formula & space group & system & method & remark & result & measured \\
\hline
barium copper silicide BaCuSi & P-6m2 & - & LDA & - & density of states N(E) averaged over approximately E_F ± 0.4 eV 0.743 states/eV per atom & - \\
Fe4Co8InGa3 intermetallic & Pm-3m & - & OFR2 & doubtful: it includes the strain energy of another functional's geometry & E_f -0.18 eV atom⁻¹ & - \\
Ta2ZnBr2Cl4 & C2/m & - & HSE06+D3(BJ) & doubtful: the average over energy may be far from the value at the Fermi level itself, and can even change the other way & density of states N(E) averaged over approximately E_F ± 0.4 eV 0.158 states/eV per atom & - \\
CoPtNi2Al2 & P4mm & (110) surface, 6.0 Å film & r²SCAN & doubtful & work function Φ 4.94 eV & - \\
monoclinic InVO4 & C2/m & C substituting for O (site 4 of 5), 1 in 16 & HSE & - & energy of substitution 7.42 eV & - \\
Ca2Pd4PAs3 & P-4m2 & - & r²SCAN & - & a-axis lattice constant 4.335 angstrom; unit-cell edge length c 9.950 angstrom & - \\
Zr5S2Se8 & C2/m & V_Se (q = 0) defect (site 4 of 4), 30-atom cell & r2SCAN+D3(BJ)-ATM & doubtful: the moment doesn't fit the electron count, so bands are partly filled on this k-mesh & total spin moment m_s of the cell 1.108 μ_B; maximum local spin moment 0.289 μ_B & - \\
Ti4BiN2S & P-6m2 & (11-20) face, 6.4 Å film & r2SCAN+SOC & - & density of states N(E) averaged over approximately E_F ± 0.2 eV 0.627 states/eV per atom & - \\
In2Al2Se3S & Cm & - & SevenNet-0 (machine-learned potential) & - & E_f -0.71 eV atom⁻¹ & - \\
WCr3 intermetallic & Fm-3m & (110) face, 10.3 Å film & GGA-PBEsol & - & density of states N(E) averaged over approximately E_F ± 0.2 eV 0.940 states/eV per atom & - \\
Nb2Pd intermetallic & P4/nmm & Hf_Nb defect (next to 13 Nb and 1 Pd), 1 in 16 & GGA-PBEsol & - & density of states N(E) averaged over approximately E_F ± 0.4 eV 0.865 states/eV per atom & - \\
AlSCl & P3m1 & two-dimensional (2D) nanosheet, 3 layers & LDA & - & cleavage energy E_cl 0.28 J/m2 & - \\
Li2Cd2PSb & R3m & - & r²SCAN & - & computed energy gap between occupied and unoccupied states 0.152 eV & - \\
Ga2BN3 & Imm2 & - & sX-LDA & - & computed widest band gap in the vicinity of the Fermi level 3.728 eV; computed energy gap between occupied and unoccupied states 3.728 eV & - \\
rocksalt AlN & - & Pd_Al defect, 1 in 27 & HSE & - & computed widest band gap in the vicinity of the Fermi level 2.504 eV; total spin moment m_s of the cell 1 μ_B; maximum local spin moment 0.551 μ_B & undoped AlN (wurtzite, P63mc): band gap = 6.2 eV (298 K) \\
iron niobium sulfide FeNb2S6 & C2/m & - & rVV10 & - & average volume per atom 19.6 Å^3/atom & - \\